DFT results

compound	space group	case	method	surface formation energy [J m⁻²]
TaCu3Te4	P-43m	(110) slab	r2SCAN meta-GGA	0.5